compound & symmetry & theory & remark & energy relative to the octahedral (1T) structure [meV/atom] \\
\hline
VS$_{2}$ & Pa$\bar{3}$, no. 205 & r2SCAN & doubtful: it includes the strain energy of another functional's geometry & -36.95 \\
TiTe$_{2}$ & P6$_{3}$/mmc, no. 194 & HSE06+D3(BJ) & doubtful: it includes the strain energy of another functional's geometry & 108.5 \\
SiTe$_{2}$ & P6$_{3}$/mmc, no. 194 & TPSS & doubtful: it includes the strain energy of another functional's geometry & 201.4 \\